We ran r²SCAN on B on Si's site with added H near the interface of amorphous SiO2 on amorphous InGaZnO4 (model 2) (3.0 Å into the amorphous SiO2 from interface 1) (remark: one site in one model; this method missed its lab check) and found that its O–H interatomic distance, q = 0 is 0.960 Å, its ω_e of the O-H stretch, charge state 0 is 3848 cm-1, its anharmonic O–H stretch-mode frequency at charge state 0 is 3683 cm-1, its O-D stretch frequency in the harmonic approximation, charge state 0 is 2801 cm-1 and its O-D stretch frequency including anharmonicity, defect charge 0 is 2713 cm-1.